Calculated properties

formula, space group, system, method, remark, result, expt.
AlGa5Fe2, "C2/m, #12", -, r²SCAN+rVV10, -, bulk modulus B 122 GPa, -
GaInRb2F6, "Fm-3m, #225", -, r2SCAN, -, net spin moment 0.00 μ_B/atom, -
OsC2O2I2, "Cc, #9", -, r²SCAN+rVV10, -, net spin moment 0.00 μ_B/atom, -
orthorhombic gadolinium pyrosilicate, "Pnma, #62", -, r2SCAN, the magnetic order is undecided, highest magnetic moment on any atom 6.85 μB; saturation magnetisation μ_0M_s 0.00 T; magnetic energy difference ΔE = E_other − EFM (lowest-energy other order) -1 meV per magnetic atom, -
ZrPtB, P-3m1, no spin, r2SCAN, -, ΔEf -0.78 eV/atom, -
RhAlLa2O6, "R-3, #148", (11-20) slab, r2SCAN, -, E_surf 1.46 J/m², -
Pd4LaBa2K, "P21/m, #11", -, r2SCAN, -, ΔEf -0.50 eV/atom, -
Bi2S3, Ia-3, -, r²SCAN+rVV10, -, ρ_calc 6.19 g/cm^3; cohesive energy of the solid 3.23 eV/atom, "Bi2S3 (Pnma): cohesive energy = 2.89 eV per atom (heats of formation); Bi2S3 (orthorhombic, Pnma): density = 6.78 g/cm³ (298 K)"
tin dioxide (SnO2), "P-3m1, #164", -, r²SCAN+rVV10, -, ΔEf -1.71 eV/atom, "SnO2 (P42/mnm): formation enthalpy = -577.6 kJ/mol, or -1.995 eV/atom (298 K)"
silicon carbide (SiC), "Pbam, #55", "neutral vacant Si site, μ_Si at the Si-rich limit", r2SCAN, -, formation energy 7.10 eV, -
Ti15AlO32, "Amm2, #38", -, r²SCAN+U, the magnetic order is undecided, highest magnetic moment on any atom 0.16 μB; saturation magnetisation μ_0M_s 0.02 T; magnetic energy difference ΔE = E_other − EFM (lowest-energy other order) 0.0 meV per magnetic atom, -
RhCo2Mn2Sb2, "P-4m2, #115", -, r2SCAN, -, bulk modulus B 140 GPa, -
KAgMgSnO4, P21/c, (101) surface, r2SCAN, -, E_surf 0.69 J/m², -
In2MgSiP4, "I-42m, #121", (110) slab, r²SCAN+rVV10, -, E_surf 0.95 J/m², -
Zr6CN5, "C2/m, #12", -, r2SCAN, 100% if the elements aren't told apart, Wulff area fraction of the main facet family 67 %, -
MoZrN2, "Pnma, #62", neutral vacant N site, r2SCAN, -, total magnetic moment difference (cell with one vacancy minus perfect cell) 0.00 μB, -